Simulation summary

Within HSE06 ΔSCF on r2SCAN geometries, a Zn atom (with a share of the trapped electrons; neighbours O at 1.99, 2.06 and 2.14 Å; nearest metal Zn at 2.50 Å; 1.78 Å from the defect) at an O vacancy (charge 0; the missing O was bonded to 1 In, 1 Ga and 2 Zn; nearest metals Zn at 1.6 Å, Ga at 1.8 Å, Zn at 1.8 Å, In at 2.9 Å and Zn at 3.4 Å) in a-In–Ga–Zn–O with cation ratio In:Ga:Zn = 2:1:2 (remark: not checked against measurements; a learned potential made the glass) is found to have a Zn 2p core-level shift (CLS) from the mean Zn binding energy in the pristine film of 0.00 eV.
The reaction O-H* + HfCpCl3 → O-HfCl3* + CpH (HfCpCl3 = trichloro(cyclopentadienyl)hafnium) on amorphous HfO2 with 6.7 OH per nm² (1.19 nm² cell) was studied in optB88-vdW//r2SCAN+rVV10 (remark: not checked against measurements; one patch of a glass that a learned potential made), where its energy change of reaction from isolated reactants to adsorbed products equals -1.71 eV, its ΔE, separated reactants → separated products equals -1.41 eV and its byproduct desorption energy, E_des equals 0.30 eV.
The band of the Si-Cl stretch of Cl bonded to Si (2 modes per cell) at the reacting site after the step SiH2Cl2(g) → SiH2Cl* + Cl* (at an adatom and the nearest rest atom (bare Si and bare Si)) on clean Si(111)-2×2 with adatoms (1.5 nm² cell) was studied in rev-vdW-DF2 (remark: the product may have lower forms), where its intensity-weighted band center in the harmonic approximation equals 510 cm-1.
A full inhibitor layer of hexanethiol (bound by HexSH + OH* → C6H13S* + H2O) on amorphous SiO2 with 4.1 OH/nm² (1.45 nm² cell, 3.4 molecules per nm²) was studied in HSE06-D3(BJ)//r2SCAN+rVV10 (remark: r2SCAN+rVV10 missed its lab check on layers' densities and losses; one patch of a glass that a learned potential made; the full layer is unfavourable at 200 °C and 100 Pa; the slab has a lower form; this layer may not form), where its mean ΔE_rxn per molecule equals 0.06 eV and its adsorption reaction energy of the weakest-bound molecule in the layer (negative = exothermic) equals 0.14 eV.
the SiBr4 adsorbate on the Si termination of TiSi(210) (axis convention b < c < a) was studied in RPBE//rev-vdW-DF2 (remark: the same calculation in rev-vdW-DF2 missed its lab check), where its ΔE_ads (negative for stable adsorption) equals 0.19 eV and its formation energy taking HBr(g), SiH4(g) and H2(g) as reference states equals -2.45 eV.
Within ωB97M-V//ωB97X-D3(BJ), the gas-phase ion-pair formation e⁻ + AsHPh → AsH⁻ + Ph⁺ + e⁻ (remark: not checked against measurements) is found to have a thermodynamic threshold (T = 0 K) of 10.13 eV.
Within PBEsol, polar orthorhombic (Pca21) HfO2 with Ca on 3.12% of the cation sites and compensating vacancies on 1.56% of the O sites (clamped to the polar phase's (001) plane at -3% biaxial strain, in its own lowest orientation, one quasi-random Hf31CaO63 cell) (remark: not checked against measurements) is found to have a calculated band gap E_g (counting any defect levels) of 3.7 eV.
F_O in amorphous In-Ga-Zn-O (In:Ga:Zn = 1:1:4) (at an O site originally bonded to Ga at 1.84 Å, Zn at 1.99 Å, In at 2.18 Å, Zn at 2.25 Å) was studied in HSE06 (relaxed in HSE06) (remark: a learned potential made the glass; not checked against measurements; one site in one model), where its V_O filling energy per ½F2 (charge 0 vacant, +1 occupied, ε_F at the CBM, negative if energy is released) equals -4.32 eV and its V_O filling energy per ½F2 (charge +2 vacant, +1 occupied, ε_F at the CBM, negative if energy is released) equals -4.76 eV.
Within ωB97M-V//PBE0-D3(BJ), the gas-phase reaction MoO2HI → MoO2 + HI (remark: not checked against measurements; the saddle lies below the separated products; spin-contaminated; the products need a change of spin) is found to have a ΔH^‡(298 K), single step of 242.6 kJ/mol, a ΔG‡ (298 K, 1 bar), one step of 237 kJ/mol, a ΔG‡ (500 K, 1 bar), one step of 235 kJ/mol and a ΔG‡ (700 K, 1 bar), one step of 233 kJ/mol.
Within RPBE//rev-vdW-DF2, CH2NCH2 adsorbed on Si-terminated tetragonal WSi2(112) (remark: the same calculation in rev-vdW-DF2 missed its lab check) is found to have a formation energy taking CH4(g), NH3(g) and H2(g) as reference states of 2.43 eV.
Within r2SCAN + Boltzmann transport with a constant mean free path, B82-Zr2Al in P63/mmc, no. 194 (r2SCAN structure) (remark: this method missed its lab check) is found to have a 1/(e·abs(mean R_H)) at 295 K of 5.44 ×10²² cm⁻³ and a Hall mobility per nm of mean free path at 295 K of 0.906 cm2/V·s.
the aqueous reaction NH3 + Si(OH)(OSiH3)3 → Si(NH2)(OSiH3)3 + H2O (undissociated molecules at 1 mol/L in pure water, no explicit solvent) was studied in ωB97M-V/SMD//B3LYP-D4 (remark: checked against only a few measurements), where its Gibbs free energy of reaction at 25 °C equals 44.1 kJ/mol and its electronic reaction energy equals 34.1 kJ/mol.
Within transition-state theory on rev-vdW-DF2//r2SCAN+rVV10, the reaction MoO2Br2 → MoO2* + Br* + Br* (in which further bonds part too) on clean C54-TiSi2(001) (1.57 nm² cell, gas at 10 Pa) (remark: this method missed its lab check on sticking probabilities; a lower path may exist; includes a rearrangement of the surface; its electronic state is in doubt; other bonds change too; the slab has a lower form) is found to have an Arrhenius activation energy for reaction from the adsorbed state (250 °C) of 0.15 eV and a lg(k/s⁻¹) for the reaction starting from the adsorbed state, 250 °C of 11.9.
Within PBE0-D3(BJ)//ωB97X-D3(BJ), the gas-phase dissociative ionization e⁻ + In(EtCp)Me → InMe + EtCp⁺ + 2 e⁻ (remark: not checked against measurements; a ground state's spin is unsure) is found to have a thermodynamic threshold (T = 0 K) of 8.95 eV.
MoOF4* → MoOF3* + F* on Mo(110) was studied in r2SCAN+rVV10//rev-vdW-DF2 (remark: the same calculation in rev-vdW-DF2 missed its lab check; it probably has a faster way to split), where its forward barrier E_a,fwd, referenced to the adsorbed reactant equals 0.09 eV and its TS energy vs. gas-phase reactant equals -4.10 eV.
Within HSE06, a tungsten atom occupying a gallium lattice site in ordered Ga0.125Al0.875N in Cm, no. 8 (an ordered alloy) (remark: spin-orbit coupling matters here, and is left out; less sure for a partly filled d or f shell; a charge may not be stable; the host's gap may be too narrow) is found to have a (-/2-) thermodynamic transition level above the valence band edge of 4.96 eV and a (-/2-) thermodynamic transition level below the conduction band edge of 0.27 eV.
a capacitor at V = 0 (film: wurtzite Ga0.67Sc0.33N (0001), both electrodes: TaN (111) with N termination) (8 cation planes thick, ordered alloy with zigzag chains of the rarer cation, rock-salt TaN strained to fit the film, abrupt single-domain model) was studied in r2SCAN+rVV10 (remark: the same calculation in HSE06 missed its lab check; the electrode is strained by up to 6.5%; an electrode reconstructed), where its electron Schottky barrier height with polarization pointing away from the interface equals 1.51 eV, its electron injection barrier at the electrode to which the polarization points equals 1.19 eV, its hole SBH at the interface on the tail side of the polarization vector equals 1.95 eV and its hole SBH at the interface on the head side of the polarization vector equals 2.27 eV.
butanal adsorbed on bare α-MoO3(010) (coverage 0.77 per nm², intact) was studied in r2SCAN+rVV10, where its nearest nonbonded approach of adsorbate O to surface Mo equals 3.18 Å and its largest change in carbon-carbon bond length on adsorption equals 0.024 Å.
gaseous SbCl2(NHMe) was studied in PBE0-D3(BJ), where its smallest Sb-Cl interatomic distance, central atom to ligand equals 2.346 Å, its longest center-to-ligand Sb-Cl distance equals 2.369 Å, its d_Sb-N (central atom-ligand bond) equals 1.988 Å, its IAO atomic charge at the Sb centre equals 1.09 e and its atoms-in-molecules (AIM) charge of the central Sb atom equals 1.61 e.
O-deficient, Ni-doped monoclinic Hf0.5Zr0.5O2 (P21/c), 9.38% of cation sites holding Ni and 4.69% of O sites empty for charge neutrality (stress-free, one quasi-random Zr15Hf14Ni3O61 cell) was studied in LDA (remark: not checked against measurements), where its calculated band gap E_g (counting any defect levels) equals 0.2 eV.
the fcc Ir(111)/Ta-terminated rocksalt TaN(111)/fcc Ir(111) heterostructure with a TaN thickness of 15 atomic planes (listed from the bottom up, matched at 4:3:4 surface cells, strained by up to 0.7%, each crystal's close-packed rows turned from the last one's by 30° then 30°, the two leads aligned) was studied in PBEsol + spin-orbit coupling + Landauer transport (remark: the same calculation in r2SCAN missed its lab check on sharp joins of pure metals; an idealized interface; a lower structure may exist), where its area-normalized resistance equals 2.05 fΩ m², its mean reflection coefficient for electrons equals 79.0 % and its ballistic Landauer conductance per unit area equals 0.3850 ×10¹⁵ S/m².
Within ωB97M-V//PBE0-D3(BJ), the gas-phase reaction Co(MeCp)(C2H4)2 → Co(C2H4)2 + MeCp (remark: not checked against measurements; unsure, as CCSD(T) disagrees; spin-contaminated) is found to have an enthalpy of bond dissociation at 298 K of 267.6 kJ/mol, a Gibbs energy change on reaction at 298 K and 1 bar of 201 kJ/mol, a Gibbs energy change on reaction at 500 K and 1 bar of 156 kJ/mol and a Gibbs energy change on reaction at 700 K and 1 bar of 112 kJ/mol.
Within r2SCAN+rVV10, a stack of 5 MoSe2 monolayers arranged AbA, BcB, CaC, AbA, BcB from bottom to top (sites lettered from the bottom, anions in capitals) is found to have a lattice constant (fixed at the monolayer value) of 3.302 Å, a potential step (top vacuum minus bottom vacuum) of -197.7 mV and a perpendicular 2D polarization P_⊥ (positive from bottom to top) of -1.750 pC/m.
Within RPBE on r2SCAN geometries, Al on C's site in NbC in Fm-3m (remark: not checked against measurements; the ideal crystal is unstable in this method) is found to have a heat of solution of aluminum (references: bulk Al, diamond-phase carbon) of 4.44 eV.